When tetragonal Sc2GeTe4 (I-4m2, no. 119) is calculated with PET-OMat-S (machine-learned potential), the mean atomic volume is 29.5 Å3/atom.
When the orthorhombic intermetallic RuNiAl (0 0 1) surface (Cmcm, no. 63) (9.4 Å thick) is calculated with DFT (r2SCAN), the work function φ is 4.68 eV.
When the triclinic intermetallic SrCa3Rh (0 0 1) surface (P-1, no. 2) (14.1 Å thick) is calculated with hybrid DFT (HSE06), the mean density of states in a window of roughly ±0.2 eV centred on EF is 0.538 states/eV per atom.
When a (10-10)-oriented slab of palladium gold antimonide (PdAuSb2) (approximately 15 Å thick, with As on the outermost Sb sites) is calculated with optB86b-vdW, the work function φ is 4.96 eV.
When Pt replacing Au (site 3 of 3) in orthorhombic intermetallic Pd2Au5Zn (Pbam, no. 55) (substituted fraction x = 1/20) is calculated with MS-PBEl, the mean density of states in a window of roughly ±0.4 eV centred on EF is 0.329 states/eV per atom.
We ran DFT-PBEsol on orthorhombic TiSiGe (Fdd2, no. 43) and found that its formation energy per atom is -0.57 eV per atom.
When a (1 0 0) slab of orthorhombic zirconium nickel boride (ZrNi5B2) (Immm, no. 71) (6.7 Å thick) is calculated with DFT-PBEsol, the γ_surf is 2.74 J/m².
When the (10-10) surface of BaHfS3 (R-3c) (8.1 Å film) is calculated with DFT (r2SCAN), the conduction band minimum below the vacuum level is 3.99 eV.
When a neutral Cu vacancy (site 1 of 2) in Ti5Cu3 (P4/mmm) (32-atom cell, Cu-rich) is calculated with hybrid DFT (HSE06) (remark: doubtful: it includes the strain energy of another functional's geometry), the defect formation enthalpy ΔHf is 1.49 eV.
When monoclinic NbTaBiAlO8 (P2, no. 3) is calculated with DFT (LDA) (remark: doubtful: it includes the strain energy of another functional's geometry), the formation energy referenced to the P2 phases of Bi2TaNbO8 and Al2TaNbO8 is 95.71 meV atom⁻¹.
We ran hybrid DFT (HSE06) on a (11-20) slab of trigonal titanium tin oxide (Ti2SnO6) (P-31m, no. 162) (10.0 Å thick) and found that its average nearest-neighbour interatomic distance is 1.887 Å, its film thickness t from the outermost nuclear positions is 9.413 Å and its separation of the closest pair of atoms is 1.818 Å.
We ran SevenNet-l3i5 (machine-learned potential) on cubic Nb12SeS3 (Fm-3, no. 202) and found that its compression modulus is 191 GPa.